CuCl(110), ligand transfer Cl* + Si(CH3)3(NMe2) → NMe2* + SiCl(CH3)3, which hands NMe2 to a top Cu atom (originally bonded to 3 Cl), 1.60 nm² cell; r2SCAN+rVV10 (remark: other bonds change too; the product has a lower form; the whole slab distorted, so it may not be the real surface); length of the newly formed N-Cu bond in the product: 1.79 Å